DFT results

Task: estimate the HSE06 hybrid DFT result for Ga incorporated on the Si sublattice in alpha-quartz silica (charge 0, spin 1/2, about C1 symmetry) (remark: HSE06, which gave the structure, may spread the hole too far).
Answer: integrated spin density summed over all Ga sites -0.01 electrons, integrated spin density summed over all O sites 1.02 electrons and integrated spin density summed over all Si sites -0.01 electrons